First-principles data

When the first intermediate in the aqueous cleavage of the Ge-O bond of GeCl(OH)2-OGeH3 (a cluster model of GeO2) by HF with H3O⁺ (3 further explicit waters, etchant at 1 mol/L, its parts already together, associative path; at this point: adduct) is calculated with ωB97M-V/SMD//B3LYP-D4, the Ge-O Wiberg bond order (bond to the leaving group) is 0.70, the intrinsic atomic orbital charge on the central Ge is 1.66 e, the intrinsic atomic orbital charge on the leaving O is -0.89 e and the Ge-F Wiberg bond order (new bond) is 0.48. When a gadolinium dopant on a silicon site (GdSi) in ordered Ge0.25Si0.75 in P-4m2, tetragonal (ordered alloy, 2g site coordinated by 2 Si and 2 Ge (mean distance 2.38 Å), elemental reservoirs) is calculated with r2SCAN with HSE06 band edges (remark: not converged with the cell's size; the guest's 4f shell is frozen; not checked against measurements), the formation energy with Fermi level in mid gap is 2.10 eV and the most stable charge with Fermi level in mid gap is 0.00 e. When H_O (one H on an O site) in amorphous In-Ga-Zn oxide with In:Ga:Zn = 4:1:1 (averaged across sites) is calculated with r²SCAN (remark: a learned potential made the glass; not checked against measurements; in r2SCAN it would probably ionise first at some sites), the lowest single-hop barrier (charge +1, from H on metal to a hydroxyl) is 1.16 eV and the lowest single-hop barrier (charge +1, H moves among the metals) is 1.55 eV. When gaseous RuH2(CO) (name: carbonyldihydridoruthenium) is calculated with ωB97M-V//ωB97X-D3(BJ) (remark: a ground state's spin is unsure), the change in the cation's energy on relaxing from the neutral's geometry (the cation is rearranged) is -0.58 eV. When the reaction TaHCp2* → TaCp2* + H* on Si-terminated TaSi2(10-12) is calculated with rev-vdW-DF2 (remark: the barrier may be too low, as DFT didn't follow the whole path; the barrier may be far too high, as the path may not begin at the reactant's lowest pose), the Ta-H distance in the transition state (breaking bond) is 2.82 Å, the magnitude of the transition state's imaginary frequency (rigid slab) is 438 cm-1, the net Bader charge on the adsorbate in the transition state is -1.24 e and the zero-point correction to the forward barrier is -0.13 eV. We ran r2SCAN ΔSCF on an O atom (of a hydroxyl; neighbours In at 2.09 Å (which has 5 O), In at 2.14 Å (6 O), In at 2.52 Å (7 O); H at 0.996 Å; 1.0 Å from the defect) at interstitial H (charge +1; as a hydroxyl; nearest metals Zn at 2.5 Å, In at 2.6 Å, In at 2.6 Å, In at 2.7 Å and Ga at 2.9 Å) in reduced-density amorphous InGaZnO4 (ρ = 5.53 g cm⁻³) (remark: a learned potential made the glass; without the cell's charged background, about 0.2 eV higher per unit of positive charge) and found that its core-level O 1s binding-energy shift (relative to its element's mean in the defect-free film) is 0.99 eV. We ran r²SCAN on the copper–carbon complex (Cu_i–C_Si) in quartz (SiO2) in P3_221, trigonal (most stable configuration of each charge state) (remark: the supercell may bias an open shell's anisotropy; not checked against measurements) and found that its slope of the formation energy with tensile biaxial strain in the (001) plane (charge +2, Fermi level at the valence band top) is 26 meV/%, its slope of the formation energy with tensile strain under uniaxial stress along [100] (charge +2, Fermi level at the valence band top, minimum over orientations) is -15 meV/% and its slope of the formation energy with tensile strain under uniaxial stress along [100] (charge +2, Fermi level at the valence band top, maximum over orientations) is 39 meV/%. When the gas-phase dissociative electron attachment e⁻ + GeMeF3 → GeF3 + CH3⁻ is calculated with ωB97M-V//ωB97X-D3(BJ) (remark: not checked against measurements), the thermochemical threshold energy at 0 K is 3.60 eV. We ran HSE on Se adatom on freestanding monolayer 1T-HfSe2 (remark: depends on the cell's size; not checked against measurements) and found that its binding energy of the free neutral atom to the sheet (positive if bound) is 1.45 eV. We ran r2SCAN+rVV10 on the etch step (*Si)2(*SiF)GeF + F(g) → (*Si)2GeF2 + *SiF• (F• breaking the Ge-Si dimer bond, from the Ge side) on 2×1-reconstructed Si0.5Ge0.5(100) surface, one F per dimer atom (site with one Ge atom initially bonded to one F (1.74 Å) and three Si (2.40, 2.41, 2.46 Å), 1.22 nm² surface cell) (remark: this method missed its lab check on barriers; a barrierless path may exist; its electronic state is in doubt; one random arrangement of the alloy; semilocal DFT tends to lower or remove radicals' barriers) and found that its activation barrier (from the start of the path) is 0.14 eV, its transition-state energy (relative to the separated reactants) is -2.76 eV and its reverse barrier is 0.46 eV. We ran HSE06 on r2SCAN+rVV10 geometries on a free-standing (101) film of 2 cation layers cut from tetragonal (P42/nmc) HfO2 (indexed on a 3.6 × 3.6 × 5.2 Å cell, with 4 × (O replaced by 2 F) on each face per 45 Å² cell) (remark: not checked against measurements) and found that its energy of the crystal that it was cut from relative to the bulk monoclinic (P21/c) phase is 154.7 meV per cation. When a suspended (111)-oriented film, 1.89 nm in thickness, of Al3Sc in Pm-3m, cubic (slab of 8 atomic layers, ordered N adlayer (3.5 atoms/nm²) on the top surface) is calculated with PBEsol on rescaled r2SCAN geometries (remark: not checked against measurements), the adsorption energy per N atom (against ½ N2, negative if bound, without zero-point energy) is -1.32 eV. We ran r2SCAN+rVV10 on the reaction Mg-O + H2O → Mg-OH + H-O of one molecule with one Mg-O bond in vitreous MgSiO3 (at one 2.35 Å bond picked as typical, with the attacked Mg bonded to 6 O, and the leaving O to 1 Si and 3 Mg at angles of 79°, 113° and 126° to the bond, in the product) (remark: a learned potential made the glass; other bonds change too; the molecule falls apart with no barrier) and found that its distance from the attacked Mg to the leaving O is 3.08 Å, its distance from the attacked Mg to the molecule's O is 2.11 Å, its distance from the molecule's O to the transferred H is 1.36 Å and its distance from the leaving O to the transferred H is 1.07 Å. When the reaction HF(g) → HF(surface, split or whole) on initially clean Si(100)-p(2×2) with buckled dimers after adsorption of 6.8 HF molecules per nm² (cell area 1.18 nm²) is calculated with rev-vdW-DF2//r2SCAN+rVV10 (remark: r2SCAN+rVV10 missed its lab check on metals; a rebuilt layer, which a real surface needn't reach), the mean reaction energy (from zero up to this coverage) is -2.16 eV and the mean reaction energy (from 5.1 per nm² up to this coverage) is -1.37 eV. When Gd on Zr's site in ZrO2 in Pca21 is calculated with r2SCAN with HSE06 band edges + a polaron self-interaction correction (remark: the carriers may be the host's own; a charge may not be stable; the host's gap may be too narrow; the carriers probably lie mostly on the host's atoms; this method missed its lab check; 4f levels left out), the transition level above valence band (+1/0) is 0.61 eV and the transition level below conduction band (+1/0) is 4.89 eV. We ran r²SCAN on a-HfO2/a-In3GaZn2O8 interface with a nearby oxygen vacancy (2.0 Å from interface 1 in a-HfO2, coordinated by 2 Hf and 1 Zn) (remark: one site in one model; shallow levels aren't counted; a lower structure may be missing) and found that its stable charge across the gap of amorphous In3GaZn2O8 is 2 e. We ran r2SCAN+rVV10 on initially bare β-Si3N4(10-10), after adsorbing 3.0 HF per nm² (1.32 nm² cell) (remark: a rebuilt layer, which a real surface needn't reach) and found that its mean Bader charge before the modification (surface Si bonded to 1 F of the added atoms) is 3.11 e, its mean Bader charge after the modification (surface Si bonded to 1 F of the added atoms) is 3.27 e, its mean length of the intact back bonds to N before the modification (surface Si bonded to 1 F of the added atoms) is 1.666 Å and its mean length of the intact back bonds to N after the modification (surface Si bonded to 1 F of the added atoms) is 1.718 Å. When a tin dopant on an aluminum site (SnAl) in B3 AlSb (+1 charge state, 1 × 10²⁰ defects per cm³, excluding phonon scattering by free carriers) is calculated with PBEsol (partly with r2SCAN force constants) + T-matrix and Boltzmann transport (remark: the same calculation in r2SCAN missed its lab check on dopants that give free carriers; the defect's scattering is probably a little low), the lattice thermal conductivity at 200 K is 34.0 W/(m K), the lattice thermal conductivity at 400 K is 18.5 W/(m K) and the lattice thermal conductivity at 600 K is 12.5 W/(m K). We ran LAK on r2SCAN geometries on an O atom (neighbours Zn at 2.14 Å (which has 4 O), In at 2.22 Å (5 O), In at 2.26 Å (6 O), In at 2.28 Å (6 O); 3.08 Å from the defect) at an O vacancy (charge +1; the missing O was bonded to 4 In; nearest metals In at 1.9 Å, In at 2.2 Å, In at 2.7 Å, In at 2.7 Å and Zn at 3.1 Å) in amorphous In-Zn oxide (In:Zn = 1:1) (remark: not checked against measurements; a learned potential made the glass; it may ionize in a larger cell; this form is never the stable one in HSE06) and found that its isotropic ¹⁷O hyperfine coupling is -46.3 MHz, its principal ¹⁷O hyperfine value (smallest in size) is -37.5 MHz, its principal ¹⁷O hyperfine value (middle in size) is -37.5 MHz and its principal ¹⁷O hyperfine value (largest in size) is -63.9 MHz. When an In atom (bonded to 5 O; 3.77 Å from the defect) at interstitial H (charge +1; as a hydroxyl; nearest metals Ga at 2.4 Å, Zn at 2.7 Å, In at 2.7 Å, Ga at 2.8 Å and In at 3.0 Å) in non-crystalline In–Ga–Zn oxide with [In]:[Ga]:[Zn] = 1:2:1 is calculated with r²SCAN (remark: not checked against measurements; a learned potential made the glass; without the cell's charged background, about 0.2 eV higher per unit of positive charge; with the core hole its sign may differ), the initial-state In 1s binding-energy shift (relative to its element's mean in the defect-free film) is 0.00 eV and the initial-state In 1s binding-energy shift (relative to the same atom without the defect) is 0.07 eV. When AlMeCl2 adsorbed on bare TiN(100) (coverage 0.86 × 10¹⁴ cm⁻², molecular state) is calculated with vdW-DF2 (remark: the same calculation in r2SCAN+rVV10 missed its lab check; counts from the monomer, though the vapour can be largely dimers), the adsorption energy (negative if bound) is -1.99 eV. We ran r2SCAN+rVV10 on one H2O molecule in porous organosilicate glass (SiCOH) with two methyl groups to three Si (modelled as Si27C18O45H54) (at one cell's bottleneck, centred 2.4 Å from the nearest atom of the undisturbed glass, closest contact H to H 2.32 Å, at the transition state) (remark: the glass is a bond-switching model; one of the path's saddles is unconfirmed, so the barrier may be too low; a lower path may be missing) and found that its Bader charge of the molecule is 0.00 e, its longest bond length in the molecule is 0.966 Å, its largest displacement of an atom of the glass is 0.53 Å and its strain energy of the glass is 0.03 eV. We ran RPBE on Ta4 cluster on Ti(0001) (minimum-energy configuration found, non-reacted with the surface) (remark: the same calculation in r2SCAN+rVV10 missed its lab check; the slab's magnetism may be an artefact) and found that its binding energy per atom against isolated adatoms (positive if bound) is 1.02 eV, its energy to detach one atom as an isolated adatom is 1.11 eV, its energy per atom relative to the bulk metal is 0.93 eV, its binding energy per atom against free atoms (positive if bound) is 6.54 eV and its energy to split into adsorbed clusters of 2 and 2 atoms is 2.21 eV. We ran HSE06-D3(BJ)//r2SCAN+rVV10 on the reaction Cu(C2H5)* + Cl* → Cu vacancy + CuCl(C2H5)(g) at a top Cu atom (originally bonded to 4 Cl) on (001) facet of CuCl2 (cell area 1.67 nm²) (remark: not checked against measurements; a lower magnetic state may exist; a state may be metastable; an electron also moves, which the equation doesn't show; its electronic state is in doubt) and found that its desorption energy of the etch product is 3.10 eV.